P-O cleavage in PO(OH)2-OSi(OH)3 (cluster model of PSG, etchant: OH⁻, solvent: water) (1 M etchant, +3 explicit H2O, direct reaction, no adduct formed) was studied in ωB97M-V/C-PCM//B3LYP-D4 (remark: this method missed its lab check), where its effective activation Gibbs energy at 25 °C (maximum rise above the lowest preceding minimum, reactants included) equals 128.2 kJ mol⁻¹ and its decadic logarithm of the Eyring–Polanyi rate per bond in s⁻¹ at 25 °C with etchant at 1 mol dm⁻³ equals -9.7.
An In atom (neighbours O at 2.08, 2.13 and 2.15 Å; H at 2.19 Å; nearest metal Zn at 3.00 Å; 1.81 Å from the defect) with the most spin in its sphere at an O vacancy holding one H (charge 0; as H on metal; the missing O was bonded to 1 In, 1 Ga and 1 Zn; nearest metals In at 1.8 Å, Zn at 2.0 Å, Ga at 2.3 Å, In at 3.7 Å and Zn at 4.1 Å) in low-density amorphous InGaZnO4 (4.75 g/cm³) was studied in HSE06 on r²SCAN geometries (remark: a learned potential made the glass; this form is never the stable one in HSE06), where its site-projected s spin magnetisation (PAW sphere) equals 0.163 electrons, its p component of the local spin magnetization in the PAW sphere equals 0.068 electrons and its d-projected spin population within the atomic PAW sphere equals 0.004 electrons.
Within CCSD(T)//ωB97X-D3(BJ), the gas-phase dissociative electron attachment e⁻ + Mo(O2CH)2 → Mo(O2CH)⁻ + O2CH (remark: not checked against measurements; a ground state's spin is unsure) is found to have a thermochemical threshold at 0 K of 4.59 eV.
Tetrakis(dimethylamido)hafnium adsorbed on a full inhibitor layer of hexanethiol (bound by HexSH → C6H13S* + ½ H2; 5.7 per nm²) on bare Ru(0001) (1.57 nm² cell) was studied in transition-state theory on optB88-vdW//r²SCAN+rVV10 (remark: not checked against measurements; with estimated vibrations), where its base-10 logarithm of the rate constant for desorption of the intact molecule in s⁻¹ at 150 °C equals 12.4.
Within r²SCAN+rVV10, a freestanding HfO2 membrane with (001) faces and 6 cation layers, derived from the antipolar orthorhombic Pbca polymorph (indexed with a = 10.0 Å, b = 5.2 Å, c = 5.0 Å, 2 × (O → NH) per 52 Å² on each surface) (remark: not checked against measurements) is found to have a percentage change from bulk in the separation of cation layers 1 and 2 (labelled from the surface inwards, mean of upper and lower faces) of -11.6 %, a percentage change from bulk in the separation of cation layers 2 and 3 (labelled from the surface inwards, mean of upper and lower faces) of 1.9 % and a percentage change from bulk in the separation of cation layers 3 and 4 (labelled from the surface inwards, mean of upper and lower faces) of -0.3 %.
Within r²SCAN+rVV10, the band of the rock of CH3 bonded to N (mixed with the rock of CH3 bonded to C; the higher in wavenumber of 2 such; 2 modes per cell) at the reacting site after the step O-H* + O-Hf(NEtMe)3* → (O)2Hf(NEtMe)2* + HNEtMe (earlier: Hf(NEtMe)4 binds at O-H and loses NEtMe as HNEtMe) on amorphous SiO2 with a surface OH density of 4.1 nm⁻² (computational cell 1.5 nm² in area) (remark: such values missed their lab check in r2SCAN+rVV10; one small patch, and a learned potential made the glass; the product may have lower forms) is found to have an intensity-weighted centroid of the harmonic frequencies of 1245 cm^-1.
BHF* dissociation to BF* + H* at the (110) surface of tungsten was studied in harmonic transition-state theory on optB88-vdW//rev-vdW-DF2 (remark: the same calculation in rev-vdW-DF2 missed its lab check on barriers), where its log10 of the forward rate coefficient in s⁻¹ at 200 °C equals 11.8, its log10 of the forward rate coefficient in s⁻¹ at 300 °C equals 12.0, its log10 of the forward rate coefficient in s⁻¹ at 400 °C equals 12.1 and its lg(k_rev/s⁻¹) at 300 °C, site-normalised, unit coverages equals 9.5.
Within HSE06, an Al-site vacancy in θ-alumina (charge +1, spin 1, on the Al site with 4 O at a mean 1.77 Å, about C1 symmetry, nucleus: O with 4 Al at 1.80 to 2.04 Å, 2.63 Å from the atom with the most spin) (remark: the state is in doubt) is found to have a ¹⁷O principal hyperfine coupling constant (smallest in magnitude) of -0.59 MHz, a ¹⁷O HFC principal value A_ii (second largest in magnitude) of -0.63 MHz, a ¹⁷O HFC principal value A_ii (greatest in magnitude) of -9.03 MHz and a core contribution to the ¹⁷O Fermi contact term of 2.15 MHz.
Within CCSD(T)//PBE0-D3(BJ), the gas-phase reaction Hacac → CH3C(O)CHC(CH2)OH + H (Hacac: acetylacetone (enol)) (remark: not checked against measurements) is found to have a ΔH_298K of reaction of 383.2 kJ mol⁻¹.
Within transition-state theory on HSE06-D3(BJ)//r²SCAN+rVV10, the reaction [C5H7O2]* + Hf(MeCp)2Me(OMe) → Me* + [C5H7O2]Hf(MeCp)2(OMe) (Hf(MeCp)2Me(OMe) = methoxo(methyl)bis(methylcyclopentadienyl)hafnium) at a full inhibitor layer of acetylacetone (enol) (bound by Hacac + NH2* → C5H7O2* + NH3; 3.4 per nm²), less one molecule per cell, on amorphous Si3N4 with surface densities of 4.3 NH2 and 4.3 NH per nm² (in-plane cell area 1.16 nm², pressure of the gas 10 Pa) (remark: not checked against measurements; a higher saddle may lie on the way; an unconfirmed saddle; its edge-sharing tetrahedra may be unusually reactive; one patch of a glass that a learned potential made; the slab has a lower form; with estimated vibrations) is found to have a log10 of the site-normalized net reaction rate in s⁻¹ at 150 °C, with competing channels neglected of -38.0, a log10 of the site-normalized net reaction rate in s⁻¹ at 250 °C, with competing channels neglected of -31.8 and a log10 of the site-normalized net reaction rate in s⁻¹ at 350 °C, with competing channels neglected of -27.5.
Within CCSD(T)//ωB97X-D3(BJ), the gas-phase EI fragmentation pathway SnHI + e⁻ → SnI + H⁺ + 2e⁻ (remark: not checked against measurements) is found to have a thermochemical threshold at 0 K of 16.07 eV.
Within RPBE ΔSCF on r²SCAN+rVV10 geometries, a Cl atom (bonded to 3 Rh of the surface; one of 2 alike) of the adsorbed product of the step MoO2Cl* → MoO2* + Cl* (earlier: MoO2Cl2 dissociates at its bond to Cl) on Rh(111) (clean surface) (surface coverage 1.01 nm⁻²) (remark: not checked against measurements; the product may have lower forms) is found to have a Cl 2p3/2 core-electron binding energy shift (ΔCEBE) relative to Cl bound to Mo in an isolated MoO2Cl2 molecule once the adsorbate-free substrate's work function is added of -2.84 eV.
Within PBEsol, planar-constrained hexagonal h-AlN with 16.7% of the cations replaced by Lu (lattice-matched in plane to wurtzite (0001), biaxially strained by -2%, one SQS supercell (Al40Lu8N48)) (remark: not checked against measurements) is found to have an a-axis lattice constant of 3.150 Å and a lattice constant c of 4.675 Å.
Within HSE06, Cu on Ge's site in diamond-cubic Ge [Fd-3m] (in its lowest form at each charge) (remark: it may have changed its form) is found to have a change in defect formation energy at -1% strain under uniaxial stress along [110] for charge state -2, most favorable orientation, Fermi level at the VBM of -198 meV.
the gas-phase abstraction SiH(N(CH3)2)3 + OH → Si(N(CH3)2)3 + H2O was studied in transition-state theory with Eckart tunneling on ωB97M-V//ωB97X-D3(BJ) (remark: overstated, as the saddle lies below the reactants), where its log10(k_∞/cm³ molecule⁻¹ s⁻¹) at 100 °C equals -11.4, its log10(k_∞/cm³ molecule⁻¹ s⁻¹) at 200 °C equals -11.7, its log10(k_∞/cm³ molecule⁻¹ s⁻¹) at 300 °C equals -11.8 and its log10(k_∞/cm³ molecule⁻¹ s⁻¹) at 400 °C equals -11.9.
The band of the bend of OH bonded to Ta (the highest in wavenumber of 3 such; one mode per cell) on amorphous Ta2O5 with 4.7 OH per nm² (1.3 nm² cell) was studied in PBEsol (remark: not checked against measurements; one small patch, and a learned potential made the glass; rough, from few k-points), where its in-plane IR intensity per cell (x + y) equals 73 km/mol.
an isolated Ru adatom on Cu(110) under 1.5% biaxial compressive strain was studied in r²SCAN+rVV10, where its d_min(adatom–Cu) at the lowest-energy adsorption site equals 2.46 Å, its vertical adatom height in the most favourable adsorption site, referenced to the clean surface's outermost atom equals 1.22 Å, its Bader charge at the most stable site equals -0.04 e and its absolute Hirshfeld spin moment of the adatom at its most stable site equals 2.19 μB.
Within r²SCAN-D4//ωB97X-D3(BJ), gaseous IrOCl (name: chlorooxoiridium) (remark: not checked against measurements) is found to have a vertical IE of 10.02 eV, a first adiabatic ionization energy of 9.95 eV and a vertical electron affinity of 2.32 eV.
the product complex for the gas-phase ligand-exchange reaction TiBr4 + AlH(CH3)2 → TiHBr3 + Al(CH3)2Br (multiplicity: singlet) was studied in ωB97X-D3(BJ), where its r_Ti–Br (bond cleaved in the reaction) equals 2.54 Å, its Mayer bond order of the Ti–Br bond broken in the reaction equals 0.70, its r_Al–H (bond cleaved in the reaction) equals 4.46 Å, its Mayer bond order of the Al–H bond broken in the reaction equals 0.00, its d(Ti–H) for the bond formed by the reaction equals 1.63 Å and its Mayer bond order of the new Ti–H bond made by the reaction equals 0.95.
Within r²SCAN+rVV10, one Ir atom on free-standing monolayer 1H-WSe2 with O in place of one Se of the upper face (where it lands from above) (remark: this method missed its lab check) is found to have a signed height from the midplane of the layer, positive above of 2.27 Å.
Within HSE06 on r²SCAN geometries, Si interstitial at the interstitial-type Frank partial dislocation in Si (silicon) [Fd-3m, #227] (Burgers vector 1/3⟨111⟩, line along ⟨110⟩, fault plane (111), core structure: 5/7 ring, with every atom fourfold, one defect per 15.4 Å of line) (remark: not checked against measurements) is found to have a ground-state charge of the core-segregated defect with E_F at the middle of the band gap of 0.00 e, a most stable charge state in the bulk with the Fermi level at mid-gap of 2 e, a (+2/+1) transition level above the bulk valence band maximum for the defect in bulk material of 0.70 eV, a (+1/0) transition level above the bulk valence band maximum for the defect in bulk material of 0.76 eV and a (0/-1) transition level above the bulk valence band maximum for the defect in bulk material of 0.96 eV.
Within transition-state theory on r²SCAN+rVV10, one Ar atom in amorphous Si28B24N54C8H10 cell representing SiBCN with 8 at.% H (at the bottleneck in one glass model, encircled by 4 Si, 3 B and 7 N atoms, centred 1.73 Å from the closest atom of the undistorted host, tightest contact 2.07 Å from guest Ar to host H) (remark: not checked against measurements; the glass is a bond-switching model; may hold only below about 10^5 Pa; uncertain by an order of magnitude or more; a real film may be far more permeable) is found to have a log₁₀ gas permeability in mol·m/(m²·s·Pa), that cell, dilute limit, 25 °C of -87.4.
Within PBE0-D3(BJ)//ωB97X-D3(BJ), the gas-phase dissociation SnCl2(OtBu) → SnCl2 + OtBu (remark: not checked against measurements) is found to have a BDE(0 K) of 1.37 eV.
B2* -> 2 B* on Si-terminated NiSi2(111) was studied in harmonic transition-state theory on RPBE//rev-vdW-DF2, where its log10 of the forward rate coefficient in s⁻¹ at 200 °C equals -2.9, its log10 of the forward rate coefficient in s⁻¹ at 300 °C equals -0.1, its log10 of the forward rate coefficient in s⁻¹ at 400 °C equals 1.8 and its lg(k_rev/s⁻¹) at 300 °C, site-normalised, unit coverages equals 8.6.